Computed values

Within DFT (r2SCAN), monoclinic Rb7Au4H (#12) is found to have a formation energy per atom of -0.23 eV per atom.